amorphous silicon boron oxynitride (B/(Si+B) = 0.4, N/(N+O) = 0.46)
functional: r2SCAN+rVV10
remark: a learned potential made the glass
electronic dielectric constant: 2.81
static dielectric constant: 4.98

amorphous silicon zirconium oxynitride (Zr/(Si+Zr) = 0.1, N/(N+O) = 0.42)
functional: r2SCAN+rVV10
remark: a learned potential made the glass
electronic dielectric constant: 3.29
static dielectric constant: 7.21

amorphous Ta0.8Pb0.2O2.2
functional: r2SCAN+rVV10
remark: a learned potential made the glass
electronic dielectric constant: 4.29
static dielectric constant: 23.4

amorphous Ge0.1Sb0.25Se0.55S0.1
functional: r2SCAN+rVV10
remark: a learned potential made the glass
electronic dielectric constant: 8.62
static dielectric constant: 19.1

amorphous aluminum zirconium silicon oxynitride (Zr/(Al+Zr+Si) = 0.24, Si/(Al+Zr+Si) = 0.06, N/(N+O) = 0.5)
functional: r2SCAN+rVV10
remark: a learned potential made the glass
electronic dielectric constant: 4.36
static dielectric constant: 14.7

amorphous Ta0.58Ga0.19Ti0.16Nb0.07O2.23
functional: r2SCAN+rVV10
remark: a learned potential made the glass
electronic dielectric constant: 4.39
static dielectric constant: 19.4

amorphous Hf71Y19Si10 oxide
functional: r2SCAN+rVV10
remark: a learned potential made the glass
electronic dielectric constant: 4.09
static dielectric constant: 17.3

amorphous Sn0.65Zn0.22W0.13O1.91
functional: r2SCAN+rVV10
remark: a learned potential made the glass
electronic dielectric constant: 4.27
static dielectric constant: 14.8

amorphous In0.57Ga0.33Sn0.1Ox
functional: r2SCAN+rVV10
remark: a learned potential made the glass
electronic dielectric constant: 4.19
static dielectric constant: 15.2

amorphous silicon aluminum oxynitride (Al/(Si+Al) = 0.47, N/(N+O) = 0.07)
functional: r2SCAN+rVV10
remark: a learned potential made the glass
electronic dielectric constant: 2.55
static dielectric constant: 5.96

amorphous 75.4SiO2·9.3Al2O3·15.3CaO
functional: r2SCAN+rVV10
remark: a learned potential made the glass
electronic dielectric constant: 2.36
static dielectric constant: 6.02

amorphous silicon boron zirconium oxynitride (B/(Si+B+Zr) = 0.25, Zr/(Si+B+Zr) = 0.24, N/(N+O) = 0.24)
functional: r2SCAN+rVV10
remark: a learned potential made the glass
electronic dielectric constant: 3.13
static dielectric constant: 8.23

amorphous Zr0.57Hf0.33Nb0.1O2.05
functional: r2SCAN+rVV10
remark: a learned potential made the glass
electronic dielectric constant: 4.60
static dielectric constant: 22.2

amorphous PbO–Ga2O3 (75 mol% PbO, 25 mol% Ga2O3)
functional: r2SCAN+rVV10
remark: a learned potential made the glass
electronic dielectric constant: 4.55
static dielectric constant: 17.5

amorphous Hf0.83W0.17O2.17
functional: r2SCAN+rVV10
remark: a learned potential made the glass
electronic dielectric constant: 4.18
static dielectric constant: 18.5

amorphous hafnium zirconium aluminum oxynitride (Zr/(Hf+Zr+Al) = 0.34, Al/(Hf+Zr+Al) = 0.16, N/(N+O) = 0.23)
functional: r2SCAN+rVV10
remark: a learned potential made the glass
electronic dielectric constant: 4.98
static dielectric constant: 21.6

amorphous Si0.9Ge0.1O2
functional: r2SCAN+rVV10
remark: a learned potential made the glass
electronic dielectric constant: 2.15
static dielectric constant: 3.87

amorphous Hf88Zr12 oxide
functional: r2SCAN+rVV10
remark: a learned potential made the glass
electronic dielectric constant: 4.49
static dielectric constant: 20.4

amorphous La45Te55 oxide
functional: r2SCAN+rVV10
remark: a learned potential made the glass
electronic dielectric constant: 4.04
static dielectric constant: 19.5

amorphous Ga0.52Ge0.28Si0.2O1.74
functional: r2SCAN+rVV10
remark: a learned potential made the glass
electronic dielectric constant: 2.97
static dielectric constant: 8.57

amorphous Zr0.5Pb0.25Ti0.25O1.75
functional: r2SCAN+rVV10
remark: a learned potential made the glass
electronic dielectric constant: 4.80
static dielectric constant: 25.2

amorphous Bi43Pb37Ba20 oxide
functional: r2SCAN+rVV10
remark: a learned potential made the glass
electronic dielectric constant: 4.66
static dielectric constant: 18.6

amorphous Zn42Ga29Ge29 oxide
functional: r2SCAN+rVV10
remark: a learned potential made the glass
electronic dielectric constant: 3.58
static dielectric constant: 11.4

amorphous Sn0.46In0.27Hf0.16Ga0.11O1.81
functional: r2SCAN+rVV10
remark: a learned potential made the glass
electronic dielectric constant: 4.24
static dielectric constant: 16.2

amorphous In70Si21Zn9 oxide
functional: r2SCAN+rVV10
remark: a learned potential made the glass
electronic dielectric constant: 3.88
static dielectric constant: 13.5

amorphous In0.52Si0.28W0.2O1.94
functional: r2SCAN+rVV10
remark: a learned potential made the glass
electronic dielectric constant: 3.53
static dielectric constant: 11.1

amorphous Ge0.27Te0.38Se0.35
functional: r2SCAN+rVV10
remark: a learned potential made the glass
electronic dielectric constant: 10.4
static dielectric constant: 16.3

amorphous In0.12Si0.35Te0.53
functional: r2SCAN+rVV10
remark: a learned potential made the glass
electronic dielectric constant: 9.73
static dielectric constant: 14.0

amorphous Al53Ge36Sr11 oxide
functional: r2SCAN+rVV10
remark: a learned potential made the glass
electronic dielectric constant: 2.91
static dielectric constant: 9.31

amorphous Hf63Ti19Al18 oxide
functional: r2SCAN+rVV10
remark: a learned potential made the glass
electronic dielectric constant: 4.40
static dielectric constant: 21.0

amorphous Ge0.08Sb0.56S0.36
functional: r2SCAN+rVV10
remark: a learned potential made the glass
electronic dielectric constant: 16.6
static dielectric constant: 26.7

amorphous Sn0.49Zn0.26In0.25Ox
functional: r2SCAN+rVV10
remark: a learned potential made the glass
electronic dielectric constant: 4.31
static dielectric constant: 15.1